Calculated properties

W<sub>2</sub>CoAg (Pmm2) (at 6 GPa) was studied in r2SCAN, where its lattice constant a equals 2.681 Å, its lattice constant b equals 4.381 Å, its lattice constant c equals 4.854 Å, its density equals 15.57 g/cm³, its mean distance to the nearest neighbour equals 2.666 Å and its shortest distance from Ag to its first shell of neighbours equals 2.659 Å.
Within GFN1-xTB (tight binding), Pb3ZnSe4 (R-3m) is found to have a lowest optical phonon at the zone centre (negative if imaginary) of -32.88 cm⁻¹.
Mg<sub>2</sub>Ni<sub>8</sub>ZnAu (P-4m2) was studied in PET-OMat-S (machine-learned potential), where its bulk modulus equals 144 GPa.
Within OFR2, CaMgNiGa<sub>2</sub> (P4/mmm) is found to have a theoretical band gap of 0.00 eV.
Fe<sub>2</sub>AlGe (Fmm2) was studied in PBEsol, where its volume equals 11.4 Å³/atom.
Within r2SCAN+D3(BJ), C<sub>16</sub>H<sub>22</sub>Br<sub>6</sub>F<sub>2</sub>As<sub>2</sub>Sn (P-1) is found to have a formation energy of -0.31 eV/atom.
Within LDA, Ba<sub>3</sub>MoO<sub>6</sub> (C2/m) (+4.5% shear strain between [100] and [010]) is found to have a theoretical band gap of 1.92 eV.
Within PBEsol, SiC (I-4) (remark: doubtful) is found to have a hole mass (harmonic mean over directions) of 0.588 m_e. When SiC (alpha, wurtzite, P63mc) is measured, the hole mass is 1 m_e (300 K).